Computed values

Q: What does AM05 give for ScIn3N4 [P-43m]?
A: The highest zone-centre vibration of the computed cell is 604.7 cm⁻¹ and the energy of mixing from InN and ScN in the F-43m structure is 4.859 meV/atom.

Q: What does r2SCAN meta-GGA give for elpasolite-type NaK2GaF6 [Fm-3m]?
A: The highest zone-centre vibration of the computed cell is 559.2 cm⁻¹.

Task: estimate the r2SCAN meta-GGA result for SnSiC2 [Cm, #8].
Answer: highest zone-centre vibration of the computed cell 925.0 cm⁻¹ and energy of mixing from SiC and SnC in the Imm2 structure 88.82 meV/atom

Task: estimate the MACE-MPA-0+D3(BJ) (machine-learned potential) result for CaMgY4O8 [Amm2, #38].
Answer: highest zone-centre vibration of the computed cell 598.3 cm⁻¹

Q: What does GGA-PBEsol give for Li3Ag3Sb2O8 [R3, #146]?
A: The highest zone-centre vibration of the computed cell is 689.2 cm⁻¹.

Q: What does r2SCAN meta-GGA give for NaBaSrO6I [F-43m]?
A: The highest zone-centre vibration of the computed cell is 744.4 cm⁻¹.

As measured, unstrained MnTe (NiAs type, P63/mmc) has an ordered moment of 5 μB (for Mn).
Q: What does r2SCAN meta-GGA give for MnTe [Cmc21, #36] (+1.2% biaxial strain parallel to (100))?
A: The highest zone-centre vibration of the computed cell is 186.4 cm⁻¹, the largest spin moment on one atom is 4.492 μB, the energy relative to the unstrained cell is 1.646 meV/atom and the mean in-plane stress, positive in tension is 0.704 GPa.

Task: estimate the r2SCAN meta-GGA result for SrTiO3 [Imma, #74].
Answer: highest zone-centre vibration of the computed cell 835.8 cm⁻¹